B3LYP-D4/C-PCM predicts that the fourth transition state in the aqueous cleavage of the Zr-O bond of Zr(OH)3-OZr(OH)3 (a cluster model of ZrO2) by HF (6 further explicit waters, etchant at 1 mol/L, a path on which the metal first binds the new group; at this point: Zr-O breaks) (remark: the vibrations don't confirm a saddle) has an interatomic distance r(Zr-O) for the bond to the departing group of 3.342 Å and an unsigned wavenumber of the imaginary mode of 24 cm^-1.
B3LYP-D4/C-PCM gives the fourth transition state in the aqueous cleavage of the Zr-O bond of Zr(OH)2F-OZr(OH)3 (a cluster model of ZrO2) by H2O2 (keeping its O-O bond) (3 further explicit waters, etchant at 1 mol/L, a path on which the metal first binds the new group; at this point: 2 H transfers) an interatomic distance r(Zr-O) for the bond to the departing group of 2.058 Å and an unsigned wavenumber of the imaginary mode of 356 cm^-1.